Formula & Space group & Theory & Result \\
\hline
Li$_{2}$NdSb$_{2}$ & P4/nmm & r2SCAN meta-GGA & E$_{form}$ -0.86 eV atom⁻¹ \\
Mg2TcO4 & Imma & HSE06 hybrid DFT & theoretical E$_{g}$ (direct) 3.11 eV; density ρ 4.54 g/cm³ \\